Simulation summary

| Compound | Space group | System | Method | Remark | Result |
|---|---|---|---|---|---|
| a-Si3N4 surface bearing 4.3 NH2 groups and 4.3 NH groups per nm² | - | reaction NH2* + BuSH → SBu* + NH3 (BuSH = butanethiol), 1.16 nm² cell | ωB97M-V//r2SCAN+rVV10 | not checked against measurements; its edge-sharing tetrahedra may be unusually reactive; one patch of a glass that a learned potential made; the slab has a lower form | final-state energy with products adsorbed, relative to reactants at infinite separation -0.75 eV; overall energy change of reaction from isolated reactants to isolated products -0.20 eV; reaction energy from the separated reactants to the separated products, with the surface annealed -0.36 eV; energy cost of desorbing the volatile by-product 0.55 eV |
| Al | Fm-3m | (111) cleavage through a layer of substitutional Y on Al sites, 3.63 Y per nm² or 1 per 4 primitive cells of the plane, neutral cell, cut between atomic planes 2.30 Å apart | PBEsol on rescaled r2SCAN geometries | the same calculation in r2SCAN missed its lab check | change in relaxed work of separation per Y atom (bulk-to-surface segregation energy, negative if embrittling) -0.15 eV; change in relaxed work of separation ΔW_sep/W_sep,0 relative to the pure crystal -4.5 % |
| InGaZnO4 (amorphous, low density, 4.75 g/cm³) | - | H atom (of a hydroxyl; nearest O at 0.966 and 2.37 Å; its O has Ga at 1.81 Å (which has 4 O), Zn at 1.98 Å (4 O)) at interstitial H (charge +1; as a hydroxyl; nearest metals Ga at 2.4 Å, Zn at 2.6 Å, Ga at 3.2 Å, In at 3.2 Å and Ga at 3.4 Å) | LAK on r2SCAN geometries | such values missed their lab check, which had only other elements; a learned potential made the glass; includes a lasting rearrangement of the glass | NQCC C_Q for ²H 0.295 MHz; EFG asymmetry parameter η 0.08 |
| fluorite CoSi2(110) slab carrying one Cl adatom per surface supercell | - | 120 Å² surface cell | PBEsol + Boltzmann transport | the same calculation in r2SCAN missed its lab check on pure metals; the bare face reconstructs in this cell | complement of the specularity parameter, 1 - p (0 for specular scattering) 0.513; resistivity increase due to surface scattering times film thickness, per surface, for thick films, averaged over the direction of current flow 8.71 μΩ cm nm; resistivity increase due to surface scattering times film thickness, per surface, for thick films carrying current along [1-10] 7.31 μΩ cm nm; resistivity increase due to surface scattering times film thickness, per surface, for thick films carrying current along [001] 10.12 μΩ cm nm; defect cross-section for diffuse scattering 25.2 Å²; resistivity-thickness product increment from surface defects, per unit areal density (1 nm⁻²), referenced to the clean surface 4.28 μΩ cm nm |
| SiH2I2* → SiHI2* + H* on Si-terminated TiSi(210) (b < c < a) | - | - | r2SCAN+rVV10//rev-vdW-DF2 | the same calculation in rev-vdW-DF2 missed its lab check; it probably has a faster way to split | activation energy from the adsorbed reactant 0.25 eV; transition-state level on the energy profile, with the gas-phase reactant as zero -1.78 eV |
| the reactant complex of the gas-phase reaction MoOF4 + Si(OH)(CH3)(OSiH3)2 → MoO(OSi(CH3)(OSiH3)2)F3 + HF | - | singlet; second reactant: a molecular model of a silanol beside a methyl; surface modeled: a low-k organosilicate | ωB97X-D3(BJ) | - | d(Mo–F) for the bond broken by the reaction 1.85 Å; Mayer bond order of the Mo–F bond broken in the reaction 0.90; d(H–O) for the bond broken by the reaction 0.96 Å; Mayer bond order of the H–O bond broken in the reaction 0.91; molybdenum–oxygen distance for the bond that the reaction forms 2.35 Å; Mo-O Mayer bond order (bond formed by the reaction) 0.25 |
| vacancy of W beside O on Se's site in free-standing monolayer 2H-WSe2 | - | - | HSE | the spin is unsure; such sites, shapes and spins missed their lab check | total spin moment, charge state 0 2 μB; total spin moment, charge state -2 0.0 μB |
| the reaction H2O* + O* → 2 OH* on Ni-terminated δ-Ni2Si(100) (axes b < a < c) | - | - | rev-vdW-DF2 | not checked against measurements | ΔE of reaction with adsorbates at infinite separation -0.39 eV |